Calculated properties

According to HSE06, the Be_Al–Hf_Al pair in w-aluminum nitride (charge -1, spin 1/2, about C1 symmetry, nucleus: Al with 4 N at 1.87 to 1.90 Å, 5.36 Å from the atom with the most spin) (remark: the isotropic part lacks core polarization) has a ²⁷Al isotropic hyperfine coupling constant of 18.2 MHz and a b(²⁷Al) = (A∥ − A_iso)/2 of 0.91 MHz. According to PBEsol on HSE06 geometries, the Al_Zr–La_Zr pair in monoclinic zirconia (charge -1, spin 1/2, about C1 symmetry, nucleus: Al with 6 O at 1.86 to 2.16 Å, part of the defect, 1.88 Å from the atom with the most spin) (remark: this charge is never the stable one; the isotropic part lacks core polarization) has a ²⁷Al isotropic hyperfine coupling constant of -11.1 MHz and a b(²⁷Al) = (A∥ − A_iso)/2 of 0.82 MHz. According to PBEsol on HSE06 geometries, a Ru_i center in corundum (alumina) (charge 0, spin 1, about S6 symmetry, nucleus: Al with 6 O at 1.84 to 1.98 Å, 3.69 Å from the atom with the most spin, mean of 6 alike) (remark: the ground state is unsure; the isotropic part lacks core polarization) has a ²⁷Al isotropic hyperfine coupling constant of 5.09 MHz and a b(²⁷Al) = (A∥ − A_iso)/2 of 0.52 MHz. At the r2SCAN on HSE06 geometries level, Al on Si's site next to F on O's site in HfSiO4 (space group I41/amd) (charge -1, spin 1/2, about Cs symmetry, nucleus: Al with 3 O at 1.70 Å and 1 F at 1.74 Å, part of the defect, 3.84 Å from the atom with the most spin) (remark: this charge is never the stable one; the isotropic part lacks core polarization) shows a ²⁷Al isotropic hyperfine coupling constant of 0.05 MHz and a b(²⁷Al) = (A∥ − A_iso)/2 of 0.22 MHz. According to HSE06, the Al_Hf–Si_Hf pair in polar orthorhombic hafnium oxide (space group Pca2_1) (charge 0, spin 1/2, about C1 symmetry, nucleus: Al with 5 O at 1.86 to 1.95 Å, part of the defect, 1.95 Å from the atom with the most spin) (remark: a lower, rearranged state exists; the electron may be partly the host's own; the isotropic part lacks core polarization) has a ²⁷Al isotropic hyperfine coupling constant of -26.4 MHz and a b(²⁷Al) = (A∥ − A_iso)/2 of 0.85 MHz. According to DD-PBE0 on HSE06 geometries, the Al_Ga–Li_Ga pair in wurtzite gallium nitride (space group P6_3mc) (charge 0, spin 1, about C1 symmetry, nucleus: Al with 4 N at 1.84 to 1.92 Å, part of the defect, 3.86 Å from the atom with the most spin) (remark: the isotropic part lacks core polarization) has a ²⁷Al isotropic hyperfine coupling constant of -1.68 MHz and a b(²⁷Al) = (A∥ − A_iso)/2 of 0.22 MHz.